Calculated properties

At the r2SCAN+rVV10 level, orthorhombic NbRb3S4 [Pnma, No. 62] shows a hole mass (along a) of 2.9 m_e, a hole mass (along b) of 3.0 m_e and a hole mass (along c) of 7.8 m_e. According to r2SCAN+rVV10, tetragonal C12H16AgClN4O6 [P-42_1c, No. 114] has a hole mass (in the ab plane) of 19 m_e and a hole mass (along c) of 36 m_e. According to r2SCAN+rVV10, triclinic C12H44Cl6N6O4 [P-1, No. 2] has a hole mass (at 16° from b) of 4.6 m_e, a hole mass (at 19° from a) of 7.9 m_e and a hole mass (at 6° from the normal to the ab plane) of 19 m_e. According to r2SCAN+U, K3Zn2MnF9 [P4/mmm] has a hole mass (in the ab plane) of 3.6 m_e. At the DFT (r2SCAN) level, monoclinic AlFO6P2 [C2/c, No. 15] shows a hole mass (at 2° from the normal to the bc plane) of 1.2 m_e, a hole mass (along b) of 3.9 m_e and a hole mass (at 2° from c) of 31 m_e. According to DFT (r2SCAN), BaPbF6 [R-3] has a hole mass (in the ab plane) of 7.3 m_e and a hole mass (along c) of 34 m_e. According to DFT (r2SCAN), Ce3CdAlS7 [P63] has a hole mass (along c) of 35 m_e. At the r2SCAN+U+rVV10 level, trigonal Cl2H2MgNiO2 [P3m1, No. 156] shows a hole mass (in the ab plane) of 1.7 m_e. According to r2SCAN+rVV10, tetragonal titanium(IV) fluoride [I4/mmm, No. 139] has a hole mass (in the ab plane) of 3.1 m_e and a hole mass (along c) of 4.2 m_e. According to DFT (r2SCAN), hexagonal Ca3InNa3P4 [P6_3mc, No. 186] has a hole mass (in the ab plane) of 1.2 m_e and a hole mass (along c) of 0.26 m_e. At the r2SCAN+rVV10 level, trigonal Bi2S9Y4 [P-3c1, No. 165] shows a hole mass (in the ab plane) of 0.83 m_e and a hole mass (along c) of 0.64 m_e. At the DFT (r2SCAN) level, tetragonal Nb2OsPtSn2 [I-42d, No. 122] shows a hole mass (in the ab plane) of 0.68 m_e and a hole mass (along c) of 4.9 m_e. At the DFT (r2SCAN) level, orthorhombic AgKS4Y2 [Cmcm, No. 63] shows a hole mass (along a) of 0.39 m_e, a hole mass (along c) of 1.5 m_e and a hole mass (along b) of 6.6 m_e. According to r2SCAN+rVV10, monoclinic C12H16S2 [Pc, No. 7] has a hole mass (at 14° from the normal to the ab plane) of 3.4 m_e and a hole mass (at 14° from a) of 9.4 m_e. At the DFT (r2SCAN) level, monoclinic AgO6Se2Sr [C2/c, No. 15] shows a hole mass (along b) of 29 m_e. At the r2SCAN+rVV10 level, PuB2O6 [C2] shows a hole mass (along b) of 1.8 m_e and a hole mass (at 25° from [101]) of 21 m_e. At the r2SCAN+rVV10 level, SrSn2Cl6·5H2O [C2/c] shows a hole mass (along [10−1]) of 3.2 m_e, a hole mass (along b) of 11 m_e and a hole mass (at 23° from the normal to the ab plane) of 17 m_e. According to DFT (r2SCAN), Cs2Zr(PO4)2 [P-3m1] has a hole mass (in the ab plane) of 5.2 m_e. At the r2SCAN+U level, SrMn6O12 [C2/m] shows a hole mass (along b) of 1.3 m_e and a hole mass (at 3° from the normal to the ab plane) of 47 m_e. At the r2SCAN+U level, triclinic FeMg10O11 [P-1, No. 2] shows a hole mass (at 9° from b) of 8.4 m_e and a hole mass (at 17° from a) of 17 m_e. According to DFT (r2SCAN), In6MoO12 [R-3] has a hole mass (in the ab plane) of 7.6 m_e and a hole mass (along c) of 5.8 m_e. According to r2SCAN+rVV10, triclinic Sm(IO3)3·2H2O [P-1, No. 2] has a hole mass (at 19° from the normal to the bc plane) of 3.1 m_e and a hole mass (along b) of 9.4 m_e. At the r2SCAN+rVV10 level, orthorhombic C4H12Cl4N2Pt [Cmce, No. 64] shows a hole mass (along a) of 6.7 m_e and a hole mass (along c) of 8.3 m_e. At the r2SCAN+rVV10 level, triclinic C10H12Br4CoN2 [P-1, No. 2] shows a hole mass (at 8° from c) of 35 m_e. According to r2SCAN+U+rVV10, CsRbCoBr4 [P21/m] has a hole mass (along b) of 2.3 m_e, a hole mass (at 3° from a) of 6.3 m_e and a hole mass (at 3° from the normal to the ab plane) of 20 m_e. According to r2SCAN+U, monoclinic Ca3CoIrO6 [C2/c, No. 15] has a hole mass (at 6° from the normal to the bc plane) of 6.9 m_e, a hole mass (along b) of 8.2 m_e and a hole mass (at 6° from c) of 12 m_e. At the r2SCAN+rVV10 level, rhombohedral DyTe2Tl [R-3m, No. 166] shows a hole mass (in the ab plane) of 0.27 m_e and a hole mass (along c) of 0.16 m_e. At the DFT (r2SCAN) level, Mg3(BO3)(OH)2F [Pm] shows a hole mass (at 15° from c) of 26 m_e. According to r2SCAN+U, MgV4O10·4H2O [P-1] has a hole mass (at 3° from the normal to the ac plane) of 2.4 m_e and a hole mass (at 3° from a) of 3.4 m_e. According to r2SCAN+rVV10, monoclinic C6H14Mn2N2O10P2 [P2_1/c, No. 14] has a hole mass (along a) of 10 m_e. According to r2SCAN+rVV10, triclinic C9H14N4O [P-1, No. 2] has a hole mass (at 20° from the normal to the ab plane) of 7.8 m_e, a hole mass (at 24° from [11−1]) of 17 m_e and a hole mass (at 2° from [1−10]) of 33 m_e. At the r2SCAN+rVV10 level, Sb4O2S3 [P-1] shows a hole mass (at 27° from [110]) of 0.62 m_e, a hole mass (at 15° from [1−1−1]) of 1.5 m_e and a hole mass (at 26° from a) of 1.7 m_e.